Simulation summary

## Cu5Ga (#65), +2% biaxial strain parallel to (001)
r2SCAN+D3(BJ)-ATM results
density of states within about 0.2 eV of the Fermi level: 0.315 states/eV per atom
mean in-plane stress, positive in tension: 2.316 GPa